Simulation summary

Task: estimate the r2SCAN result for CaGeO3 wollastonite (+2.4% equibiaxial strain in (001)).
Answer: conduction-band effective mass 0.45 m_e